DFT results

Calculations on Lu2S2Te (No. 71) with PET-OMat-S (machine-learned potential) yield a Hill-averaged shear modulus G_H of 26.26 GPa, an E_Hill of 66.95 GPa, a Poisson's ratio ν_H in the Hill approximation of 0.275, a speed of sound (longitudinal, polycrystalline) of 3.656 km/s, a polycrystalline shear wave velocity of 2.038 km/s and an elastic-constant Debye temperature T_D of 221.3 K.
With MACE-MPA-0 (machine-learned potential), we obtain for MgSmPd4In2 (R-3m) a Hill-averaged shear modulus G_H of 21.35 GPa, an E_Hill of 59.44 GPa, a C11 of 147.9 GPa, a C12 of 72.83 GPa, a C13 of 73.47 GPa and a C33 of 104.7 GPa.
Calculations on ordered CdSe0.125Te0.875 (No. 25) (lattice fixed to that of Hg8SeTe7) with MACE-MPA-0 (machine-learned potential) yield a Hill-averaged shear modulus G_H of 12.30 GPa, an E_Hill of 32.72 GPa, a Poisson's ratio ν_H in the Hill approximation of 0.331, a speed of sound (longitudinal, polycrystalline) of 3.014 km/s, a polycrystalline shear wave velocity of 1.516 km/s and an elastic-constant Debye temperature T_D of 152.9 K.
With PET-OMat-S (machine-learned potential), we obtain for AsMgNi5 (No. 123) a Hill-averaged shear modulus G_H of 52.79 GPa, an E_Hill of 140.8 GPa, a C11 of 180.2 GPa, a C12 of 115.8 GPa, a C13 of 122.9 GPa and a C33 of 183.7 GPa.
With EAM (force field), we obtain for Co2Fe5Ni5 (No. 12) a Hill-averaged shear modulus G_H of 51.45 GPa, an E_Hill of 138.1 GPa, a Poisson's ratio ν_H in the Hill approximation of 0.342, a speed of sound (longitudinal, polycrystalline) of 5.028 km/s, a polycrystalline shear wave velocity of 2.462 km/s and an elastic-constant Debye temperature T_D of 367.3 K.
Calculations on ordered Ta0.5Nb0.5O2 (No. 31) with MACE-MPA-0 (machine-learned potential) yield a Hill-averaged shear modulus G_H of 68.51 GPa, an E_Hill of 185.8 GPa, a Poisson's ratio ν_H in the Hill approximation of 0.356, a speed of sound (longitudinal, polycrystalline) of 6.309 km/s, a polycrystalline shear wave velocity of 2.985 km/s and an elastic-constant Debye temperature T_D of 434.9 K.
With PET-OMat-S (machine-learned potential), we obtain for FeRh4AgGa2 (P4/mmm) a Hill-averaged shear modulus G_H of 61.42 GPa, an E_Hill of 165.2 GPa, a C11 of 278.0 GPa, a C12 of 103.8 GPa, a C13 of 155.6 GPa and a C33 of 214.0 GPa.
Calculations on Mn4Mo5Ta (No. 123) with PET-OMat-S (machine-learned potential) yield a Hill-averaged shear modulus G_H of 60.01 GPa, an E_Hill of 161.4 GPa, a C11 of 238.8 GPa, a C12 of 150.4 GPa, a C13 of 130.3 GPa and a C33 of 264.5 GPa.
With rev-vdW-DF2, we obtain for SeSi (No. 225) a Hill-averaged shear modulus G_H of 47.47 GPa, an E_Hill of 113.6 GPa, a relative total energy (Cmc21 phase taken as zero) of 292.0 meV per atom, a Poisson's ratio ν_H in the Hill approximation of 0.197, a speed of sound (longitudinal, polycrystalline) of 5.376 km/s and a polycrystalline shear wave velocity of 3.303 km/s.
Calculations on Ga3La4O12Sc (No. 2) with PET-OMat-S (machine-learned potential) yield a Hill-averaged shear modulus G_H of 75.49 GPa, an E_Hill of 194.8 GPa, a Poisson's ratio ν_H in the Hill approximation of 0.290, a speed of sound (longitudinal, polycrystalline) of 6.221 km/s, a polycrystalline shear wave velocity of 3.383 km/s and an elastic-constant Debye temperature T_D of 482.7 K.
Calculations on Hg5S4SeTeZn (No. 6) with Stillinger-Weber (force field) yield a Hill-averaged shear modulus G_H of 22.78 GPa, an E_Hill of 61.14 GPa, a Poisson's ratio ν_H in the Hill approximation of 0.342, a speed of sound (longitudinal, polycrystalline) of 3.563 km/s, a polycrystalline shear wave velocity of 1.746 km/s and an elastic-constant Debye temperature T_D of 197.1 K.
Calculations on CoPt2Sc (No. 123) with SevenNet-l3i5 (machine-learned potential) yield a Hill-averaged shear modulus G_H of 66.95 GPa, an E_Hill of 179.8 GPa, a C11 of 243.2 GPa, a C12 of 156.4 GPa, a C13 of 156.2 GPa and a C33 of 305.9 GPa.
Calculations on Pb2AuO2I (R-3m) with MACE-MPA-0 (machine-learned potential) yield a Hill-averaged shear modulus G_H of 5.56 GPa, an E_Hill of 16.09 GPa, a C11 of 60.58 GPa, a C12 of 40.09 GPa, a C13 of 44.88 GPa and a C33 of 75.68 GPa.
Calculations on AgCo2RhSc4 (No. 166) with PET-OMat-S (machine-learned potential) yield a Hill-averaged shear modulus G_H of 38.50 GPa, an E_Hill of 102.9 GPa, a C11 of 156.0 GPa, a C12 of 83.58 GPa, a C13 of 75.19 GPa and a C33 of 163.1 GPa.
With CHGNet 0.3.0 (machine-learned potential), we obtain for CrReO6 (P4/mmm) a Hill-averaged shear modulus G_H of 80.24 GPa, an E_Hill of 205.1 GPa, a C11 of 448.3 GPa, a C12 of 43.56 GPa, a C13 of 25.53 GPa and a C33 of 318.8 GPa.
Calculations on Ag2Cl6LuNa (No. 146) (at 6 GPa) with MACE-MPA-0 (machine-learned potential) yield a Hill-averaged shear modulus G_H of 8.63 GPa, an E_Hill of 24.64 GPa, a C11 of 70.36 GPa, a C12 of 53.36 GPa, a C13 of 52.22 GPa and a C33 of 60.83 GPa.